AgAlTe2 in Pmn21 was studied in r2SCAN+rVV10 and r2SCAN, where its maximum thickness-shear-mode (TSM) coupling coefficient k² equals 0.7 %, its maximum e_31,f of a clamped film equals 0.11 C m⁻² and its highest figure of merit for piezoelectric energy harvesting equals 0.14 GPa.
Mg3MnO4 in Pmmm (at 300 K) was studied in r2SCAN+U, where its κ_L equals 19 W m-1 K-1, its monoisotopic lattice thermal conductivity equals 20 W m-1 K-1, its κ_L at 100 nm grain size equals 10 W m-1 K-1, its thermal diffusivity α (lattice only) equals 5.8 mm²/s, its volumetric heat capacity at constant volume equals 3.29 MJ/(m³ K) and its heat-capacity-weighted anharmonic linewidth-to-frequency ratio in percent equals 1.4.
SrGaGe in P63/mmc was studied in r²SCAN, where its electron-phonon resistivity at 300 K equals 110.0 μΩ·cm.
Within r2SCAN with spin–orbit coupling, electrons as charge carriers in Cu2HgSnTe2S2 in Fmm2 (remark: The undoped crystal's own electrons and holes change the coefficient by 10 μV/K or more up to 10¹⁹ per cm³ at 300 K, up to 10²⁰ at 600 K and up to 10²⁰ at 900 K, and the second set's often at heavier doping and lower temperature too. Those values, of which some even have their sign reversed, hang on the overlap, and on giving electrons and holes the same relaxation time. r2SCAN can close a real gap. HSE06 gives these bands a gap of 0.23 eV) is found to have a S (600 K, doping 1e+18 cm⁻³) of -5 μV K⁻¹, a S (600 K, doping 1e+19 cm⁻³) of -11 μV K⁻¹ and a S (600 K, doping 1e+20 cm⁻³) of -61 μV K⁻¹.
Ag2SiSe3 in Cmc21 was studied in r2SCAN with spin–orbit coupling (remark: The undoped crystal's own electrons and holes change the coefficient by 10 μV/K or more up to 10¹⁸ per cm³ at 900 K, and the second set's often at heavier doping and lower temperature too. Those values hang on the gap, and on giving electrons and holes the same relaxation time. r2SCAN usually makes a gap too narrow. HSE06 gives these bands a gap of 1.47 eV), where its thermoelectric power of the undoped crystal at 600 K equals -524 μV K⁻¹ and its thermoelectric power of the undoped crystal at 900 K equals -354 μV K⁻¹.
BaAl4O7 in Pnma was studied in HSE06, where its clamped-ion dielectric permittivity ε(∞) equals 2.71, its refraction index equals 1.65, its Δn equals 0.004, its R (below E_g) equals 0.059 and its electronic part of the polarisability (α_el) equals 14.0 Å³ per formula unit.
Within r2SCAN+rVV10 and r2SCAN, Mg5Te4S in P3m1 is found to have an elastic constant C11 of 59.8 GPa, an elastic constant C12 of 33.1 GPa, an elastic constant C13 of 29.1 GPa, an elastic constant C33 of 66.3 GPa, an elastic constant C44 of 11.5 GPa and an elastic constant C14 of -0.5 GPa.
Electrons in Bi2GeO5 in C2/c was studied in HSE06 with spin–orbit coupling, where its S (600 K, doping 1e+18 cm⁻³) equals -639 μV K⁻¹, its S (600 K, doping 1e+19 cm⁻³) equals -441 μV K⁻¹, its S (600 K, doping 1e+20 cm⁻³) equals -246 μV K⁻¹ and its S (600 K, doping 1e+21 cm⁻³) equals -66 μV K⁻¹.
SrMgNiF6 in P-31c was studied in r2SCAN+U and HSE06, where its highest infrared-active longitudinal optical mode frequency equals 541 cm⁻¹.
Within r²SCAN, CdSiP2 (cadmium silicon phosphide) in I-42d is found to have a F_vib(50 K) of 49 meV/atom, a F_vib(100 K) of 46 meV/atom, a F_vib(200 K) of 32 meV/atom, a F_vib(298 K) of 9 meV/atom, a F_vib(600 K) of -101 meV/atom and a F_vib(1000 K) of -304 meV/atom.
Within r²SCAN, Ca5Sn2P6 in Pbam is found to have a Ca root mean square displacement (1D RMSD) at 298 K of 0.104 Å, a Sn root mean square displacement (1D RMSD) at 298 K of 0.088 Å and a P root mean square displacement (1D RMSD) at 298 K of 0.096 Å.
Hole-type charge carriers in cotunnite hafnia was studied in r2SCAN with spin–orbit coupling, where its highest power factor normalised by the relaxation time at 300 K equals 24 ×10¹⁰ W/(m K² s), its highest power factor normalised by the relaxation time at 600 K equals 55 ×10¹⁰ W/(m K² s) and its highest power factor normalised by the relaxation time at 900 K equals 73 ×10¹⁰ W/(m K² s).
Hole-type charge carriers in BaGaNbO5 in C2/c was studied in HSE06 with spin–orbit coupling, where its S (300 K, doping 1e+18 cm⁻³) equals 709 μV K⁻¹, its S (300 K, doping 1e+19 cm⁻³) equals 510 μV K⁻¹, its S (300 K, doping 1e+20 cm⁻³) equals 313 μV K⁻¹ and its S (300 K, doping 1e+21 cm⁻³) equals 125 μV K⁻¹.
Within r2SCAN+U, TlMnZrF7 in Cmcm is found to have a net magnetization of 0.00 μ_B/atom.
A-site-ordered perovskite BaLaCo2O6 in P4/mmm was studied in PBEsol, where its current-weighted average electron MFP ⟨ℓ⟩ at 300 K equals 5.7 nm and its current spin polarization (majority spin positive) equals 49 %.
GdZnAsO in P4/nmm was studied in r²SCAN, where its rms vibrational amplitude of oxygen in the c direction at 298 K equals 0.093 Å and its √⟨u_⊥c²⟩ of O at 298 K equals 0.076 Å.